Calculated properties

Ti2ZrHfO8 (space group Cm) ([010], [100] shear strain component = +3.38%) was studied in DFT-PBEsol (remark: doubtful), where its m_h* (harmonic average over directions) equals 4.417 m_0.
Fe5Co3 (space group Im-3m) was studied in DFT-PBEsol, where its lattice parameter a equals 5.606 angstrom, its density equals 8.598 g/cm³ and its mean NN distance equals 2.427 angstrom.
Within BLYP, a free-standing 2D crystal of PtSnS4 is found to have an electron affinity of 4.78 eV.
ordered Ge0.5Si0.5O2 (space group Cmmm) ((001) plane strained biaxially by +2%) was studied in DFT (LDA), where its theoretical minimum direct band gap equals 2.637 eV.
Within DFT (LDA), NbVC2 (space group P-6m2) is found to have a DOS within ~0.2 eV of E_F of 0.539 states/eV per atom and a mean magnitude of the group velocity on the Fermi surface of 3.926 10⁵ m/s.
Within DFT (LDA), TaCrN2 (space group P4/mmm) (+4.5% biaxial strain in the (001) plane) is found to have a DOS within ~0.2 eV of E_F of 0.486 states/eV per atom, a mean magnitude of the group velocity on the Fermi surface of 5.808 10⁵ m/s, a spin polarization near E_F of 7.39 % and a largest on-site spin moment of 2.382 μ_B.
Al5P2As3 (space group I-4m2) was studied in DFT-PBEsol, where its ε_s equals 11.1.
Al5Cu4Au (space group C2/m) was studied in PET-OMat-S (machine-learned potential), where its lowest ω_opt(Γ) (< 0 if imaginary) equals 73.23 cm⁻¹.
Within DFT-PBEsol, a free-standing 2D crystal of platinum dioxide is found to have a theoretical minimum direct band gap of 2.200 eV.
Within MACE-MPA-0 (machine-learned potential), In2GaAlN4 (space group Pm) is found to have an average volume per atom of 13.5 Å³ per atom.
Within DFT (LDA), AlB2N2As (space group Cm) is found to have a theoretical band gap E_g of 1.14 eV.
Within r²SCAN+D3(BJ), B2NP (space group P-6m2) (at 4 GPa) is found to have a m_h* (harmonic average over directions) of 0.107 m_0.
Within TPSS, PtPdGeSi (space group P21/m) (+1% biaxial strain in the (100) plane) is found to have an average volume per atom of 15.8 Å³ per atom.
Within DFT-r2SCAN, CuMo (space group P4/nmm) is found to have a theoretical band gap E_g of 0.00 eV.
Within DFT-r2SCAN, Fe2RuBiO6 (space group R3) (remark: doubtful: it includes the strain energy of another functional's geometry) is found to have an E_f of -1.32 eV atom⁻¹.
Within optB88-vdW, Au2GeS3 (space group Cc) is found to have an electron effective mass of 0.21 m_0.